Relaxed structures from a DFT study of P on C's site at the Si core of the 30° Shockley partial in SiC (F-43m)

They can include metastable forms and reference structures, such as a clean host or a free molecule. Learned potentials proposed many of the starting structures, and made any amorphous part.

The defect in the dipole's cell (C287PSi288, charge -1), relaxed in r2SCAN:
576
Lattice="16.4965 -15.1155 0.7512 15.6266 15.1155 -0.6638 0 0 12.3218" pbc="T T T"
C 9.611 7.216 -0.272
Si 20.333 5.352 -0.174
C 20.318 7.23 -0.176
Si 11.408 7.843 -0.189
Si 22.088 7.863 -0.23
C 11.428 9.746 -0.167
Si 13.271 2.823 -0.094
C 13.22 4.711 -0.146
C 18.567 4.718 -0.132
Si 15.001 5.336 -0.128
C 14.984 7.226 -0.137
Si 16.765 7.851 -0.133
C 16.771 9.739 -0.106
Si 13.228 10.37 -0.108
Si 18.548 10.364 -0.124
C 18.571 12.249 -0.071
Si 11.668 0.299 0.042
C 13.282 12.266 -0.036
Si 15.081 12.901 -0.018
C 9.973 -0.364 0.117
C 13.497 -2.836 0.168
Si 9.989 -2.251 0.232
Si 20.61 -2.18 0.168
C 22.492 -5.374 0.318
P 24.331 -2.734 0.29
Si 24.315 -4.928 0.4
Si 8.252 -4.813 0.368
C 8.272 -2.994 0.363
C 6.461 -5.389 0.453
Si 4.708 -2.233 0.549
Si 26.4 -2.095 0.697
C 4.736 -0.337 0.66
Si 3.051 0.32 0.746
C 31.69 -0.318 0.845
Si 29.939 0.325 0.898
C 3.237 2.21 0.917
C 26.359 -0.241 0.972
Si 5.06 2.818 0.978
Si 26.524 2.902 1.137
C 5.097 4.708 1.061
C 26.543 4.771 1.169
Si 6.904 5.308 1.194
C 7.368 -0.502 1.261
C 8.784 2.142 1.319
C 24.753 2.347 1.253
C 10.525 4.696 1.328
Si 22.989 5.393 1.283
C 22.98 7.259 1.293
Si 8.716 7.832 1.258
Si 10.566 2.805 1.385
Si 21.258 2.858 1.392
C 15.899 4.714 1.419
C 21.23 4.738 1.358
Si 12.312 5.33 1.379
Si 17.671 5.342 1.408
C 12.305 7.224 1.363
C 17.655 7.227 1.402
Si 14.091 7.851 1.402
Si 19.428 7.854 1.375
C 14.108 9.744 1.431
C 19.429 9.734 1.397
Si 15.895 10.371 1.446
C 23.069 -0.266 1.496
Si 19.585 0.326 1.542
C 14.176 2.196 1.468
C 19.508 2.211 1.454
Si 15.944 2.827 1.466
C 15.94 12.262 1.511
Si 17.726 12.897 1.498
C 12.522 -0.326 1.619
C 17.836 -0.315 1.576
Si 9.002 0.268 1.573
Si 14.275 0.311 1.58
Si 24.735 0.53 1.6
C 14.402 -12.896 1.693
Si 16.188 -12.267 1.674
C 16.23 -10.379 1.734
Si 18.017 -9.753 1.746
Si 16.215 -4.716 1.741
C 16.165 -2.833 1.688
Si 12.607 -2.208 1.708
Si 17.929 -2.198 1.681
Si 12.69 -9.73 1.781
C 12.688 -7.853 1.8
C 18.028 -7.865 1.769
Si 14.464 -7.226 1.769
Si 19.814 -7.241 1.805
C 14.443 -5.346 1.756
C 19.805 -5.349 1.783
Si 10.887 -4.731 1.819
Si 21.586 -4.719 1.835
C 10.852 -2.852 1.783
C 21.507 -2.825 1.773
Si 7.36 -2.302 1.843
C 23.415 -7.899 1.922
Si 9.133 -7.243 1.897
C 9.122 -5.377 1.911
C 25.235 -5.374 1.99
Si 5.575 -4.761 2.008
C 5.589 -2.89 2.039
Si 23.208 -2.081 1.976
Si 27.039 -4.741 2.118
Si 5.8 0.274 2.117
C 27.123 -2.837 2.228
Si 28.931 -2.211 2.285
C 2.193 -0.324 2.279
Si 0.449 0.319 2.33
C 29.047 -0.315 2.424
Si 27.323 0.351 2.523
C 5.989 2.152 2.509
C 27.385 2.241 2.65
Si 25.658 5.392 2.732
Si 7.82 2.74 2.785
Si 23.884 2.956 2.821
C 7.814 4.658 2.77
C 23.874 4.806 2.811
Si 9.612 5.306 2.846
C 9.615 7.211 2.818
Si 22.09 7.871 2.85
C 22.152 2.25 2.938
C 13.217 4.707 2.935
C 18.568 4.72 2.947
Si 20.335 5.356 2.906
C 14.986 7.225 2.944
C 20.319 7.236 2.903
Si 11.408 7.845 2.894
Si 16.767 7.852 2.948
C 11.425 9.747 2.918
Si 22.199 0.369 3.046
C 11.481 2.182 2.967
C 16.849 2.201 3.016
Si 13.264 2.817 2.988
Si 18.609 2.835 2.99
Si 15 5.334 2.953
C 16.777 9.743 2.974
Si 13.224 10.367 2.977
Si 18.558 10.369 2.956
C 18.603 12.261 3.008
C 15.185 -0.319 3.125
C 20.474 -0.302 3.11
Si 11.585 0.3 3.135
Si 16.937 0.315 3.103
C 13.282 12.262 3.061
Si 15.074 12.899 3.071
C 17.061 -12.901 3.203
Si 18.859 -12.272 3.216
C 13.506 -2.84 3.247
Si 15.266 -2.204 3.217
C 9.789 -0.344 3.217
Si 13.535 -12.254 3.255
C 13.568 -10.369 3.306
C 18.905 -10.382 3.287
Si 20.704 -9.763 3.342
Si 15.348 -9.743 3.284
C 15.353 -7.858 3.306
Si 17.135 -7.231 3.306
C 11.783 -5.355 3.344
C 17.116 -5.346 3.291
Si 13.551 -4.72 3.297
Si 18.895 -4.719 3.308
C 18.831 -2.831 3.252
Si 9.945 -2.218 3.316
Si 20.59 -2.19 3.274
C 10.029 -7.862 3.411
C 20.721 -7.866 3.358
Si 11.801 -7.23 3.352
Si 22.517 -7.246 3.434
C 22.52 -5.332 3.397
C 24.331 -2.753 3.443
C 6.454 -5.371 3.534
Si 8.217 -4.732 3.454
Si 24.315 -4.691 3.476
C 8.178 -2.816 3.455
Si 4.77 -2.241 3.625
Si 26.19 -2.175 3.747
C 4.948 -0.349 3.717
Si 3.151 0.306 3.809
C 31.664 -0.32 3.934
Si 29.92 0.325 3.994
Si 24.776 0.53 3.957
C 3.262 2.199 3.991
C 26.428 -0.308 4.051
Si 5.076 2.811 4.051
C 5.105 4.708 4.134
Si 26.536 2.911 4.223
C 24.779 2.346 4.335
C 26.548 4.777 4.251
Si 6.907 5.316 4.268
Si 8.708 7.866 4.325
C 8.751 2.124 4.42
C 10.519 4.686 4.412
C 21.226 4.743 4.44
Si 22.986 5.398 4.369
C 12.304 7.221 4.444
C 22.979 7.262 4.373
C 14.178 2.195 4.545
C 19.502 2.214 4.535
Si 10.553 2.791 4.474
Si 15.945 2.827 4.544
Si 21.252 2.864 4.479
C 15.9 4.713 4.499
Si 12.309 5.326 4.46
Si 17.67 5.342 4.488
C 17.655 7.226 4.482
Si 14.092 7.848 4.483
Si 19.427 7.853 4.455
C 14.109 9.74 4.511
C 19.427 9.732 4.481
Si 15.896 10.369 4.525
C 23.192 -0.265 4.585
Si 14.277 0.309 4.642
Si 19.572 0.329 4.631
C 15.945 12.261 4.587
Si 17.73 12.898 4.57
C 12.528 -0.329 4.667
C 17.826 -0.314 4.661
C 14.398 -12.896 4.777
Si 16.184 -12.264 4.756
C 16.229 -10.377 4.815
Si 18.017 -9.747 4.827
C 18.031 -7.859 4.849
C 14.442 -5.346 4.84
Si 16.214 -4.715 4.823
C 10.853 -2.858 4.838
C 16.16 -2.833 4.772
C 21.565 -2.807 4.836
Si 12.606 -2.211 4.775
Si 17.921 -2.198 4.767
Si 8.931 0.26 4.825
Si 12.693 -9.727 4.863
C 12.69 -7.851 4.883
Si 14.464 -7.226 4.851
Si 19.819 -7.232 4.884
C 19.812 -5.341 4.863
Si 10.887 -4.734 4.886
Si 21.596 -4.702 4.91
Si 23.353 -2.137 4.894
C 23.417 -7.889 4.998
Si 9.133 -7.244 4.958
C 9.123 -5.38 4.957
C 25.221 -5.334 5.046
Si 5.572 -4.766 5.101
Si 7.338 -2.295 5.104
Si 27.024 -4.729 5.199
C 5.577 -2.899 5.151
C 27.067 -2.832 5.287
C 2.206 -0.321 5.324
Si 28.885 -2.207 5.356
Si 0.456 0.319 5.387
Si 5.723 0.293 5.37
C 29.011 -0.311 5.521
Si 27.256 0.342 5.609
C 5.957 2.178 5.607
C 7.34 -0.49 5.684
C 27.378 2.235 5.732
C 7.809 4.671 5.85
Si 25.652 5.395 5.811
Si 7.801 2.758 5.875
Si 23.888 2.913 5.887
C 23.876 4.784 5.886
Si 9.609 5.316 5.923
C 9.61 7.226 5.888
Si 22.088 7.865 5.931
C 11.498 2.182 6.044
C 22.151 2.238 6.004
C 13.222 4.71 6.015
C 18.565 4.721 6.028
Si 15.002 5.336 6.033
Si 20.331 5.356 5.987
C 14.986 7.224 6.025
C 20.317 7.233 5.984
Si 11.406 7.85 5.971
Si 16.766 7.85 6.028
C 11.424 9.749 5.993
Si 18.55 10.364 6.037
Si 22.241 0.356 6.086
C 16.844 2.201 6.097
Si 13.271 2.822 6.067
Si 18.605 2.836 6.07
C 16.773 9.738 6.055
Si 13.222 10.369 6.053
C 18.574 12.249 6.09
C 13.273 12.263 6.126
Si 15.074 12.9 6.144
C 15.166 -0.318 6.207
C 20.492 -0.299 6.167
Si 11.668 0.298 6.203
Si 16.924 0.315 6.184
C 17.065 -12.901 6.278
Si 13.529 -12.26 6.339
Si 18.864 -12.272 6.29
C 13.494 -2.836 6.329
C 18.846 -2.828 6.323
Si 15.256 -2.203 6.297
Si 20.616 -2.185 6.329
C 9.973 -0.364 6.278
C 13.566 -10.372 6.387
C 18.908 -10.383 6.362
Si 20.706 -9.766 6.419
Si 15.347 -9.744 6.365
C 15.354 -7.859 6.386
C 20.723 -7.868 6.437
Si 11.796 -7.226 6.433
Si 17.136 -7.231 6.386
C 11.773 -5.349 6.426
C 17.119 -5.345 6.371
Si 13.545 -4.717 6.378
Si 18.899 -4.715 6.384
Si 9.989 -2.251 6.393
C 10.02 -7.849 6.492
Si 22.518 -7.243 6.511
C 22.519 -5.333 6.476
Si 8.252 -4.812 6.529
Si 24.313 -4.687 6.547
C 8.272 -2.993 6.524
C 24.322 -2.759 6.483
C 6.461 -5.388 6.614
Si 4.71 -2.232 6.71
Si 26.15 -2.172 6.816
C 4.737 -0.336 6.821
Si 3.053 0.322 6.907
C 31.686 -0.319 7.007
C 26.304 -0.283 7.116
Si 29.932 0.322 7.06
C 3.239 2.212 7.078
Si 5.061 2.821 7.138
C 5.099 4.713 7.222
Si 26.52 2.901 7.295
C 26.542 4.77 7.329
C 7.368 -0.501 7.422
C 24.748 2.354 7.41
Si 6.905 5.317 7.352
Si 22.987 5.395 7.442
Si 8.708 7.867 7.399
C 8.785 2.143 7.479
Si 10.567 2.805 7.544
Si 21.255 2.862 7.545
C 10.527 4.695 7.485
C 21.227 4.741 7.516
Si 12.313 5.331 7.538
C 12.306 7.225 7.522
C 22.98 7.261 7.454
Si 19.428 7.855 7.536
C 23.077 -0.294 7.63
C 14.176 2.196 7.63
C 19.505 2.213 7.612
Si 15.944 2.827 7.628
C 15.899 4.714 7.581
Si 17.67 5.343 7.57
C 17.655 7.227 7.563
Si 14.092 7.85 7.562
C 14.109 9.742 7.589
C 19.43 9.735 7.559
Si 15.895 10.37 7.605
C 17.831 -0.314 7.733
Si 9.003 0.268 7.734
Si 14.274 0.311 7.741
Si 19.579 0.328 7.693
Si 24.722 0.534 7.739
C 15.943 12.261 7.667
Si 17.727 12.896 7.656
Si 16.187 -12.267 7.835
C 16.161 -2.833 7.846
Si 17.922 -2.198 7.835
C 12.521 -0.326 7.781
C 14.402 -12.899 7.855
C 16.23 -10.379 7.895
Si 18.018 -9.751 7.906
Si 12.688 -9.731 7.941
C 18.031 -7.863 7.929
Si 14.463 -7.227 7.929
C 14.442 -5.347 7.917
C 19.807 -5.346 7.942
Si 16.214 -4.716 7.901
C 10.852 -2.852 7.945
C 21.544 -2.819 7.906
Si 12.606 -2.209 7.87
Si 23.317 -2.15 7.903
C 12.688 -7.854 7.96
Si 19.818 -7.236 7.964
Si 10.886 -4.731 7.98
Si 21.589 -4.709 7.982
Si 7.361 -2.302 8.004
C 23.416 -7.888 8.079
Si 9.132 -7.242 8.058
C 9.122 -5.376 8.072
C 25.222 -5.332 8.123
Si 5.575 -4.761 8.169
C 5.591 -2.89 8.2
Si 27.025 -4.727 8.273
Si 5.801 0.275 8.277
C 27.068 -2.83 8.353
Si 28.89 -2.213 8.423
C 2.193 -0.324 8.439
Si 0.448 0.319 8.488
C 29.029 -0.318 8.579
Si 27.294 0.329 8.666
C 5.989 2.152 8.669
C 27.376 2.229 8.805
Si 7.82 2.74 8.944
C 7.814 4.658 8.927
Si 25.656 5.393 8.891
Si 23.881 2.958 8.975
C 23.872 4.807 8.971
Si 9.612 5.306 8.997
C 9.615 7.211 8.959
Si 11.408 7.847 9.049
Si 22.091 7.871 9.011
C 11.481 2.182 9.127
C 22.148 2.248 9.081
Si 13.264 2.817 9.149
Si 18.609 2.835 9.15
C 13.217 4.707 9.095
C 18.569 4.72 9.108
Si 15 5.335 9.115
Si 20.335 5.355 9.067
C 14.986 7.225 9.105
C 20.32 7.235 9.065
Si 16.767 7.852 9.109
C 16.777 9.743 9.135
C 11.424 9.75 9.072
Si 13.224 10.369 9.131
Si 18.559 10.369 9.116
Si 22.187 0.367 9.159
C 16.849 2.201 9.177
C 13.281 12.264 9.196
C 18.603 12.261 9.168
Si 15.073 12.9 9.219
C 15.185 -0.319 9.286
C 20.465 -0.302 9.256
Si 11.585 0.301 9.296
Si 16.936 0.315 9.263
C 17.061 -12.902 9.364
Si 13.529 -12.26 9.413
Si 18.859 -12.272 9.376
C 18.905 -10.383 9.448
Si 15.346 -9.745 9.444
C 13.506 -2.84 9.409
C 18.828 -2.832 9.397
Si 15.266 -2.204 9.377
Si 20.584 -2.189 9.387
C 9.789 -0.344 9.379
C 13.564 -10.372 9.466
Si 20.704 -9.764 9.502
C 15.352 -7.86 9.466
C 20.721 -7.867 9.519
Si 11.801 -7.23 9.513
Si 17.134 -7.232 9.465
C 11.783 -5.355 9.505
C 17.115 -5.347 9.451
Si 13.551 -4.72 9.458
Si 18.894 -4.72 9.463
C 24.321 -2.744 9.514
Si 9.945 -2.218 9.478
C 10.029 -7.861 9.571
Si 22.517 -7.246 9.592
C 22.519 -5.332 9.555
Si 8.217 -4.732 9.616
Si 24.31 -4.686 9.616
C 8.178 -2.816 9.616
C 6.454 -5.371 9.695
Si 4.77 -2.241 9.786
Si 26.183 -2.174 9.89
C 4.948 -0.349 9.877
Si 3.15 0.305 9.969
C 31.661 -0.32 10.09
Si 29.916 0.325 10.145
Si 24.766 0.54 10.096
C 26.412 -0.308 10.217
C 3.261 2.198 10.151
Si 5.075 2.807 10.212
C 5.103 4.703 10.295
Si 26.532 2.912 10.377
C 26.547 4.777 10.41
Si 6.906 5.307 10.427
C 24.774 2.348 10.494
Si 22.987 5.396 10.531
C 22.979 7.261 10.535
Si 8.716 7.833 10.468
C 8.75 2.124 10.579
Si 10.552 2.791 10.633
Si 21.255 2.857 10.634
C 10.518 4.687 10.569
C 21.228 4.738 10.599
Si 12.308 5.326 10.619
Si 17.671 5.341 10.65
C 12.302 7.222 10.602
C 17.654 7.226 10.644
Si 14.09 7.849 10.642
Si 19.427 7.852 10.617
C 19.427 9.732 10.642
C 23.152 -0.216 10.705
C 14.178 2.196 10.707
C 19.504 2.211 10.695
Si 15.946 2.827 10.706
C 15.9 4.713 10.661
C 14.108 9.743 10.669
Si 15.895 10.37 10.684
C 15.942 12.262 10.742
Si 17.728 12.898 10.729
Si 23.21 -2.054 10.801
C 12.528 -0.329 10.828
C 17.828 -0.315 10.821
Si 14.279 0.309 10.804
Si 19.573 0.327 10.786
C 14.396 -12.897 10.934
Si 16.182 -12.265 10.915
C 16.163 -2.834 10.932
Si 12.608 -2.211 10.937
Si 17.925 -2.199 10.922
C 16.227 -10.378 10.975
Si 12.692 -9.727 11.023
Si 18.015 -9.75 10.987
C 12.689 -7.851 11.043
C 18.028 -7.862 11.01
Si 14.464 -7.226 11.012
Si 19.815 -7.238 11.043
C 14.443 -5.346 11
C 19.808 -5.345 11.022
Si 10.888 -4.734 11.047
Si 16.215 -4.716 10.984
C 10.853 -2.857 11
C 21.516 -2.81 10.963
Si 8.93 0.26 10.985
Si 9.133 -7.245 11.119
C 9.123 -5.38 11.118
Si 21.589 -4.712 11.058
C 23.415 -7.899 11.156
C 25.235 -5.374 11.184
Si 5.572 -4.766 11.262
C 5.577 -2.9 11.312
Si 7.337 -2.295 11.266
Si 27.036 -4.736 11.359
C 27.111 -2.83 11.43
Si 28.92 -2.206 11.495
C 2.205 -0.322 11.483
Si 0.455 0.319 11.544
Si 5.722 0.291 11.531
C 29.017 -0.309 11.676
C 7.34 -0.491 11.845
Si 27.27 0.364 11.756
C 5.956 2.176 11.768
C 27.38 2.247 11.887
Si 7.801 2.755 12.036
C 7.808 4.666 12.011
C 23.877 4.781 12.048
Si 25.653 5.394 11.972
Si 23.89 2.909 12.051
Si 9.609 5.308 12.084
C 11.497 2.183 12.205
C 22.152 2.237 12.168
Si 18.609 2.833 12.232
C 20.49 -0.299 12.329
Si 16.928 0.313 12.346
Si 22.233 0.359 12.253
C 16.847 2.2 12.259
C 17.063 -12.903 12.437
C 15.169 -0.319 12.369
Si 13.532 -12.255 12.496
Si 18.861 -12.276 12.45
C 13.567 -10.37 12.547
C 18.903 -10.388 12.522
Si 15.348 -9.743 12.526
C 15.354 -7.859 12.547
Si 17.135 -7.231 12.547
C 17.119 -5.345 12.532
Si 13.546 -4.717 12.539
Si 18.899 -4.717 12.546
C 18.846 -2.829 12.484
Si 15.261 -2.203 12.458
Si 20.7 -9.778 12.579
C 20.71 -7.884 12.598
Si 11.796 -7.226 12.594
C 11.774 -5.349 12.587
C 10.02 -7.85 12.652
Si 22.5 -7.281 12.672
